Computed values

Calculations on Cu3NiTe4 (P-43m) with r2SCAN meta-GGA yield a lattice constant a of 5.765 Å, a density of 6.586 g/cm³, a mean distance to the nearest neighbour of 2.528 Å and a mean distance from Te to its 4 nearest neighbours of 2.534 Å.

Calculations on the point defect Se_{Te} in 1T-palladium ditelluride (sublattice concentration 1/36) with r2SCAN+SOC (remark: doubtful: it includes the strain energy of another functional's geometry) yield a substitution energy of 0.1 eV.

With r2SCAN meta-GGA, we obtain for the (100) surface of Hg5S2Te3 (I-4m2) (6.7 Å film) (remark: doubtful: the cell's symmetry or starting geometry may have kept it from a lower structure) a calculated smallest direct gap of 0.464 eV.

Calculations on the point defect Ga_{P}⁰ (site 1 of 3) in ordered In0.6Ga0.4P (Imm2) (periodic cell with 30 atoms) with r2SCAN+D3(BJ)-ATM yield a calculated gap between filled and empty levels of 0.000 eV.

Calculations on Zr3PAs (Cmcm) with HISS yield a volume of 20 Å³/atom.

With BEEF-vdW, we obtain for the (100) facet of Mn2Ga5 (P4/mbm) (13.0 Å slab) a magnetic moment of 0.7 μB/atom.

Calculations on the point defect Ge_{Mg}⁰ in Mg3NiIn3Ge2 (P31m) (periodic cell with 27 atoms) with r2SCAN+rVV10 yield a density of states within about 0.4 eV of the Fermi level of 0.259 states/eV per atom.

Calculations on the point defect V_{Se}⁰ (next to 3 Cr) in Cr3GaTiSe8 (R3m) (periodic cell with 26 atoms) with HSE06 hybrid DFT (remark: doubtful: the moment doesn't fit the electron count, so bands are partly filled on this k-mesh) yield a calculated widest gap near the Fermi level of 0.277 eV, a calculated gap between filled and empty levels of 0.000 eV, a net spin moment of the cell of 19.75 μB and a largest spin moment on one atom of 3.537 μB.

With DFT (PBEsol), we obtain for the (010) facet of SnSi3CGe3 (Amm2) (12.3 Å slab) a work function of 4.7 eV.

With SevenNet-0 (machine-learned potential), we obtain for the point defect V_{Si}⁰ (site 4 of 6) in ordered Sn0.25Si0.75 (P1) (Si-rich limit, 32-atom supercell) a formation energy of 1.4 eV.

With HISS, we obtain for NbCu2 (P6/mmm) a density of states within about 0.2 eV of the Fermi level of 0.191 states/eV per atom and a mean Fermi velocity of 7.032 10⁵ m/s.

With sX-LDA, we obtain for the (100) facet of BaSbO2Cl (Cmcm) (5.8 Å slab) a calculated band gap of 2.8 eV.